Calculated properties

formula & symmetry & case & theory & surface energy σ [J m⁻²] \\
\hline
tetragonal Cu$_{2}$Pt (001) & I4/mmm & 19.6 Å thick film & PET-OMat-S (machine-learned potential) & 1.64 \\
orthorhombic CCrN$_{2}$Nb$_{2}$ (001) & Immm & 4.6 Å thick film & SevenNet-l3i5 (machine-learned potential) & 1.90 \\